{"formula": "amorphous InGaZnO4 (cooled at 270 K/ps)", "case": "O atom (bonded to 3 In; to 3 In and 1 Zn without the defect; 3.92 Å from the defect) at an O vacancy holding two H (charge 0; as two H on metals; the missing O was bonded to 1 In, 1 Ga and 2 Zn; nearest metals Ga at 1.9 Å, Zn at 2.1 Å, Zn at 3.1 Å, In at 3.3 Å and In at 3.4 Å)", "xc": "DFT (r2SCAN)", "remark": "such values missed their lab check; a learned potential made the glass; includes a lasting rearrangement of the glass", "oxygen-17 quadrupolar coupling C_Q [MHz]": 4.70, "ηQ": 0.83}
{"formula": "the gas-phase reaction SiCl(CH3)3 + Si(NH2)4 → Si(CH3)3(NHSi(NH2)3) + HCl", "case": "second reactant: a molecular model of an amino group; surface modeled: silicon nitride", "xc": "PW6B95-D3(BJ)//ωB97X-D3(BJ)", "remark": "not checked against measurements", "enthalpy of the singlet transition state for step 1 of 2 relative to the separated reactants at 298 K [kJ/mol]": 70.9}
{"formula": "bare W(110) slab", "case": "C atom (in C4F3; bonded to F and 2 C, and to W of the surface) of reacted hexafluorobutadiene (split into 3 × F (on W) and C4F3 (on W)), at a coverage of 0.88/nm²", "xc": "r²SCAN on r²SCAN+rVV10 geometries", "remark": "other products may be lower", "ground-state Bader charge of C [e]": 0.45, "C Bader charge (core-hole state, incl. hole charge) [e]": -0.58, "increase in the adsorbate's Bader electron population with the core hole (an overestimate of the charge transfer)": 0.90}
{"formula": "Σ21 (4-21)[11-2] symmetric tilt grain boundary in rock-salt TiN", "xc": "DFT (r2SCAN)", "remark": "not checked against measurements", "grain boundary energy [J/m2]": 2.403, "excess volume per unit interface area [Å]": 0.60}
{"formula": "(001)-oriented anatase TiO2 after surface hydroxylation (4.7 × 10¹⁴ terminal OH groups/cm²)", "case": "C atom (bonded to 3 H and Si; one of 3 alike) of intact adsorbed SiMe3(NMe2), at a coverage of 0.78/nm²", "xc": "PBEsol ΔSCF on r²SCAN+rVV10 geometries", "remark": "not checked against measurements; the real surface's full reconstruction is left out; at best metastable, as a reacted form is lower", "C 1s binding energy shift vs. C bound to 3 H and Si in gas-phase DMATMS [eV]": -0.47}
{"formula": "low quartz (SiO2)", "case": "phosphorus substituting for silicon adjacent to fluorine at an interstitial site, charge +1, spin 1/2, about C1 symmetry, nucleus: Si with 4 O at 1.62 to 1.88 Å and 1 F at 1.64 Å, 1.88 Å from the atom with the most spin", "xc": "hybrid DFT (HSE06)", "remark": "HSE06, which gave the structure, may spread the hole too far; the isotropic part lacks core polarization", "smallest-magnitude principal value of the ²⁹Si hyperfine tensor [MHz]": 13.9, "median-magnitude eigenvalue of A(²⁹Si) [MHz]": 14.9, "largest-magnitude principal value of the ²⁹Si hyperfine tensor [MHz]": 15.5}
{"formula": "single F atom adsorbed on Ni(111)", "xc": "transition-state theory on RPBE", "remark": "the same calculation in r2SCAN+rVV10 missed its lab check on barriers; only a scale, as the barrier is under 3 kT", "single-path hopping rate in the most favourable direction at 250 °C [s⁻¹]": 3.1e+11, "single-path hopping rate in the most favourable direction at 400 °C [s⁻¹]": 5.3e+11}
{"formula": "beta-Ga2O3", "sg": "C2/m", "case": "interstitial H next to interstitial O, charge -1, C1 but nearly Cs symmetry, local vibrational mode: the 5th highest of 5, mostly of atoms other than the defect's H and O", "xc": "DFT (r2SCAN)", "E_kin(atom)/E_kin(mode) for O at 2.28 Å from the defect O (larger ratio of 2 such atoms)": 0.45, "mode localization by kinetic energy fraction on the more weakly participating of 2 O neighbors 2.28 Å from the defect's O": 0.32, "mode kinetic energy fraction on the defect O": 0.06}